Simulation summary

Crystal; Space group; Theory; Remark; Result
SrCaZnP₂; Cmc2₁, No. 36; r²SCAN + SOC; The undoped crystal's own electrons and holes change the coefficient by 10 μV/K or more up to 10¹⁸ per cm³ at 600 K and up to 10¹⁹ at 900 K, and the second set's often at heavier doping and lower temperature too. Those values hang on the gap, and on giving electrons and holes the same relaxation time. r2SCAN usually makes a gap too narrow. HSE06 gives these bands a gap of 0.99 eV; "σ_cc/τ at zero doping and T = 300 K 1.7e-05 ×10¹⁸ per Ω m s; σ_cc/τ at zero doping and T = 600 K 0.015 ×10¹⁸ per Ω m s; σ_cc/τ at zero doping and T = 900 K 0.19 ×10¹⁸ per Ω m s"
FeZrCl₆; C2/c, No. 15; HSE06; -; "optical dielectric constant 3.35; refractive index 1.83; refractive index anisotropy (Δn) 0.160; sub-bandgap reflectance 0.086; electronic polarizability 21.0 Å³ per formula unit"